Relaxed structures from a DFT study of these cases:
- the reaction C2H5S2* + H* → ethanedithiol at a full inhibitor layer of 1,2-ethanedithiol (bound by ethanedithiol + OH* → C2H5S2* + H2O; 3.3 per nm²) on amorphous HfO2 with 6.7 OH per nm²
- the reaction C2H5S2* → C2H4S + S* + H* at a full inhibitor layer of 1,2-ethanedithiol (bound by ethanedithiol + OH* → C2H5S2* + H2O; 3.3 per nm²) on amorphous HfO2 with 6.7 OH per nm²

They can include metastable forms and reference structures, such as a clean host or a free molecule. Learned potentials proposed many of the starting structures, and made any amorphous part.

A slab (C8H30Hf28O59S8), relaxed in r2SCAN+rVV10 with the first 49 atoms held:
133
Lattice="11.0452 0 0 -0.3012 10.8186 0 0 0 32.5" pbc="T T F"
H 3.936 6.808 6
O 4.147 7.473 6.655
H 0.503 1.544 7.021
H 2.618 3.776 7.005
O 1.034 0.885 7.479
O 1.971 3.436 7.627
H 6.892 8.544 7.691
O 1.544 9.102 7.869
O 9.528 8.735 8.066
Hf 3.057 7.979 8.209
H 4.377 10.627 8.22
O 2.018 6.307 8.3
O 4.565 9.685 8.312
O 6.901 8.257 8.61
Hf -0.088 9.996 8.559
O 10.165 4.413 8.75
Hf 2.333 1.742 8.914
O 4.261 1.958 8.916
Hf 1.026 4.792 8.981
H 6.879 6.044 8.958
O 9.872 0.572 9.287
O 6.962 5.309 9.578
O 7.571 2.533 9.751
Hf 8.725 8.243 9.782
O 1.72 0.124 9.932
Hf 5.617 9.168 10.042
O 1.548 3.061 10.13
Hf 8.717 4.309 10.109
O 3.958 7.954 10.117
Hf 5.618 2.347 10.356
O 9.403 6.454 10.389
O 10.53 9.066 10.431
O 5.564 0.263 10.567
Hf 8.797 1.012 10.78
O 7.66 9.826 10.836
O 0.983 5.385 10.872
O 5.046 4.194 10.951
O 6.887 7.56 10.973
O 9.74 2.813 11.216
Hf 6.206 5.764 11.69
O 1.466 8.172 11.661
Hf 0.733 10.249 11.7
Hf -0.152 6.857 11.828
Hf 0.517 3.438 11.92
O 7.726 4.499 11.956
O 4.279 2.079 12.061
O 6.846 1.814 12.203
Hf 3.387 7.977 12.179
O 5.192 9.052 12.168
O 10.011 0.191 12.233
O 1.033 1.509 12.35
O 4.181 6.129 12.356
O 10.278 5.034 12.593
O 2.813 10.177 12.573
Hf 5.167 0.295 12.695
Hf 3.982 3.946 12.754
O 9.401 8.118 12.787
Hf 7.367 8.712 12.784
O 2.047 4.122 13.151
O 6.807 6.869 13.476
Hf 7.481 3.1 13.604
O 5.782 4.409 13.604
O 6.672 10.454 13.581
O 0.453 9.909 13.714
O 0.4 6.838 13.899
Hf 10.81 1.07 13.98
O 8.87 1.764 14.205
O -0.023 3.154 14.202
O 2.985 8.088 14.247
H 5.72 4.911 14.495
O 4.393 0.095 14.638
O 3.855 2.864 14.584
Hf 10.253 5.123 14.579
Hf 10.132 8.589 14.728
O 8.293 4.695 14.79
Hf 2.213 10.044 14.763
O 6.418 1.894 14.934
O 7.919 8.716 14.913
O 1.61 1.247 15.042
Hf 1.902 3.372 15.093
Hf 7.948 0.249 15.255
O 3.237 5.251 15.301
O 9.627 10.511 15.303
Hf 7.497 6.64 15.379
Hf 1.893 6.808 15.374
O 9.526 6.809 15.589
O 0.785 5 15.849
O 0.904 8.6 15.831
Hf 4.653 1.639 15.933
O 5.881 5.541 15.856
Hf 4.437 4.88 16.931
O 3.031 3.13 16.953
S 5.923 10.471 17.116
H 6.516 3.039 17.203
O 5.537 3.071 17.233
O 6.911 7.626 17.245
H 6.488 8.526 17.218
H 1.091 1.267 17.34
S 8.66 1.79 17.31
S 2.805 10.708 17.341
S 3.237 7.144 17.544
H 0.471 10.399 17.702
H 2.733 2.832 17.848
C 1.45 0.414 17.915
H 8.773 3.993 17.878
H 6.419 7.064 17.898
S 8.723 5.321 18.193
H 0.726 5.714 18.379
H 8.593 10.591 18.61
C 6.81 0.301 18.725
C 8.28 0.674 18.696
H 1.515 8.036 18.913
H 6.196 1.173 18.959
C 2.182 7.181 19.036
S 5.299 5.613 19.221
C 1.408 5.891 19.213
H 6.566 3.543 19.339
H 2.089 5.041 19.288
C 1.425 0.716 19.401
H 6.307 10.344 19.469
H 8.545 1.169 19.636
H 3.656 1.499 19.632
H 0.418 1.025 19.693
C 7.982 5.094 19.845
S 2.489 2.115 19.899
C 6.588 4.492 19.875
H 2.847 7.362 19.881
H 1.403 10.668 20
H 7.983 6.088 20.296
H 8.673 4.475 20.421
S 0.338 5.921 20.683
H 6.325 4.293 20.918
H 1.331 5.963 21.589

A slab (C6H24Hf28O59S6), relaxed in r2SCAN+rVV10 with the first 49 atoms held:
123
Lattice="11.0452 0 0 -0.3012 10.8186 0 0 0 32.5" pbc="T T F"
H 3.936 6.808 6
O 4.147 7.473 6.655
H 0.503 1.544 7.021
H 2.618 3.776 7.005
O 1.034 0.885 7.479
O 1.971 3.436 7.627
H 6.892 8.544 7.691
O 1.544 9.102 7.869
O 9.528 8.735 8.066
Hf 3.057 7.979 8.209
H 4.377 10.627 8.22
O 2.018 6.307 8.3
O 4.565 9.685 8.312
O 6.901 8.257 8.61
Hf -0.088 9.996 8.559
O 10.165 4.413 8.75
Hf 2.333 1.742 8.914
O 4.261 1.958 8.916
Hf 1.026 4.792 8.981
H 6.879 6.044 8.958
O 9.872 0.572 9.287
O 6.962 5.309 9.578
O 7.571 2.533 9.751
Hf 8.725 8.243 9.782
O 1.72 0.124 9.932
Hf 5.617 9.168 10.042
O 1.548 3.061 10.13
Hf 8.717 4.309 10.109
O 3.958 7.954 10.117
Hf 5.618 2.347 10.356
O 9.403 6.454 10.389
O 10.53 9.066 10.431
O 5.564 0.263 10.567
Hf 8.797 1.012 10.78
O 7.66 9.826 10.836
O 0.983 5.385 10.872
O 5.046 4.194 10.951
O 6.887 7.56 10.973
O 9.74 2.813 11.216
Hf 6.206 5.764 11.69
O 1.466 8.172 11.661
Hf 0.733 10.249 11.7
Hf -0.152 6.857 11.828
Hf 0.517 3.438 11.92
O 7.726 4.499 11.956
O 4.279 2.079 12.061
O 6.846 1.814 12.203
Hf 3.387 7.977 12.179
O 5.192 9.052 12.168
O 10.02 0.212 12.231
O 4.181 6.14 12.344
O 1.048 1.51 12.388
O 10.292 5.025 12.618
O 2.802 10.189 12.6
Hf 5.167 0.32 12.718
Hf 3.954 3.96 12.733
O 9.391 8.113 12.795
Hf 7.353 8.711 12.802
O 2.022 4.142 13.165
O 6.804 6.864 13.479
Hf 7.512 3.127 13.582
O 5.778 4.417 13.597
O 6.638 10.461 13.612
O 0.42 9.884 13.683
O 0.406 6.851 13.913
Hf 10.824 1.068 14.016
O 8.86 1.737 14.213
O 3.009 8.065 14.208
O 0.002 3.125 14.291
O 3.848 2.819 14.431
H 5.687 4.898 14.5
Hf 10.29 5.114 14.611
O 4.334 0.119 14.743
Hf 10.117 8.569 14.735
Hf 2.194 10.037 14.655
O 8.31 4.685 14.804
O 6.434 1.97 14.907
O 7.901 8.714 14.919
O 1.641 1.128 15.135
Hf 1.994 3.351 15.171
Hf 7.942 0.245 15.277
O 3.245 5.228 15.341
O 9.612 10.491 15.299
Hf 7.457 6.596 15.396
Hf 1.936 6.811 15.366
O 9.518 6.805 15.596
O 0.976 8.646 15.815
Hf 4.73 1.79 15.909
O 0.825 5.031 15.873
O 5.83 5.548 15.898
O 3.241 2.996 16.816
Hf 4.361 4.84 17.034
S 5.685 10.557 17.142
H 6.622 3.155 17.23
H 6.431 8.511 17.184
O 5.647 3.146 17.263
O 6.933 7.665 17.254
S 8.625 1.696 17.35
S 3.433 7.373 17.413
H 8.752 3.939 17.83
H 6.459 7.089 17.923
S 8.747 5.278 18.094
H 0.565 6.527 18.133
H 8.403 10.418 18.539
C 6.677 0.304 18.746
C 8.173 0.545 18.686
S 1.924 4.76 18.835
H 1.883 8.507 18.818
C 2.355 7.523 18.872
H 6.151 1.222 19.012
C 1.284 6.454 18.954
S 5.428 5.744 19.239
H 6.598 3.629 19.422
H 6.132 10.352 19.482
H 8.512 0.964 19.638
H 3.007 7.491 19.747
C 8.1 5.133 19.792
C 6.683 4.6 19.911
H 2.707 4.825 19.93
H 0.716 6.547 19.883
H 8.164 6.14 20.208
H 8.793 4.495 20.347
H 6.458 4.461 20.972

A slab (C6H26Hf28O59S7), relaxed in r2SCAN+rVV10 with the first 49 atoms held:
126
Lattice="11.0452 0 0 -0.3012 10.8186 0 0 0 32.5" pbc="T T F"
H 3.936 6.808 6
O 4.147 7.473 6.655
H 0.503 1.544 7.021
H 2.618 3.776 7.005
O 1.034 0.885 7.479
O 1.971 3.436 7.627
H 6.892 8.544 7.691
O 1.544 9.102 7.869
O 9.528 8.735 8.066
Hf 3.057 7.979 8.209
H 4.377 10.627 8.22
O 2.018 6.307 8.3
O 4.565 9.685 8.312
O 6.901 8.257 8.61
Hf -0.088 9.996 8.559
O 10.165 4.413 8.75
Hf 2.333 1.742 8.914
O 4.261 1.958 8.916
Hf 1.026 4.792 8.981
H 6.879 6.044 8.958
O 9.872 0.572 9.287
O 6.962 5.309 9.578
O 7.571 2.533 9.751
Hf 8.725 8.243 9.782
O 1.72 0.124 9.932
Hf 5.617 9.168 10.042
O 1.548 3.061 10.13
Hf 8.717 4.309 10.109
O 3.958 7.954 10.117
Hf 5.618 2.347 10.356
O 9.403 6.454 10.389
O 10.53 9.066 10.431
O 5.564 0.263 10.567
Hf 8.797 1.012 10.78
O 7.66 9.826 10.836
O 0.983 5.385 10.872
O 5.046 4.194 10.951
O 6.887 7.56 10.973
O 9.74 2.813 11.216
Hf 6.206 5.764 11.69
O 1.466 8.172 11.661
Hf 0.733 10.249 11.7
Hf -0.152 6.857 11.828
Hf 0.517 3.438 11.92
O 7.726 4.499 11.956
O 4.279 2.079 12.061
O 6.846 1.814 12.203
Hf 3.387 7.977 12.179
O 5.192 9.052 12.168
O 10.049 0.196 12.207
O 1.082 1.527 12.442
O 4.191 6.125 12.355
O 10.235 5.053 12.543
O 2.822 10.116 12.568
Hf 5.223 0.313 12.685
Hf 3.965 3.933 12.763
O 9.412 8.155 12.787
Hf 7.364 8.695 12.786
O 2.038 4.191 13.147
O 6.803 6.851 13.479
O 6.72 10.46 13.532
Hf 7.443 3.107 13.612
O 5.738 4.38 13.648
O 0.511 10.011 13.785
O 0.391 6.833 13.876
Hf 10.741 1.111 13.981
O -0.056 3.218 14.107
O 8.836 1.77 14.178
O 3.022 7.991 14.266
Hf 10.194 5.141 14.524
O 4.442 0.023 14.573
O 3.723 2.767 14.591
H 5.694 4.892 14.554
Hf 10.123 8.608 14.719
Hf 2.333 9.833 14.727
O 8.258 4.695 14.788
O 6.38 1.842 14.881
O 7.881 8.713 14.915
Hf 1.851 3.491 15.124
Hf 7.904 0.241 15.258
O 9.582 10.516 15.277
O 3.212 5.226 15.361
Hf 7.461 6.644 15.403
Hf 1.835 6.756 15.423
O 1.162 1.551 15.461
O 9.494 6.829 15.547
O 0.698 5.049 15.85
O 0.891 8.535 15.8
Hf 4.613 1.547 15.915
O 5.853 5.507 15.87
H 1.575 0.993 16.203
O 2.906 3.248 17.031
Hf 4.431 4.846 17.003
S 2.939 0.018 17.086
S 8.566 1.909 17.221
H 6.452 2.948 17.196
O 5.466 3.013 17.213
O 6.858 7.629 17.238
H 6.469 8.549 17.241
S 5.965 10.474 17.175
S 3.185 7.095 17.561
H 2.631 2.648 17.736
H 8.799 4.074 17.804
H 6.383 7.073 17.911
S 8.778 5.401 18.128
H 0.634 8.46 18.165
H 0.43 6.744 18.526
H 8.71 10.768 18.546
C 8.338 0.806 18.647
C 6.9 0.337 18.754
C 0.85 7.681 18.897
H 6.235 1.158 19.027
C 2.348 7.584 19.118
S 5.349 5.628 19.233
H 6.682 3.591 19.29
H 2.763 8.551 19.401
H 6.491 10.364 19.499
H 8.62 1.336 19.562
C 6.686 4.532 19.84
C 8.058 5.18 19.788
H 2.616 6.841 19.868
H 8.037 6.18 20.225
H 8.768 4.583 20.367
S -0.042 8.182 20.4
H 6.448 4.31 20.884
H 0.134 7.039 21.084
